Calculated properties

WC gives MgZn5Te6 [P-31m] a computed band-gap energy of 0.00 eV.